Simulation summary

Crystal; Case; Method; Remark; Oxygen–carbon bond length [Å]; O(adsorbate)-Ti(surface) bond distance [Å]; Vertical offset Δz from the highest non-H atom of the pre-adsorption surface [Å]
bare (110) surface of rutile TiO2; "O atom (in CHO2; bonded to C, and to Ti of the surface; one of 2 alike) of reacted HCOOH (split into CHO2 (on Ti) and H (on O)), adsorption density 0.87 nm⁻²"; r2SCAN+rVV10; other products may be lower; 1.26; 2.04; 0.7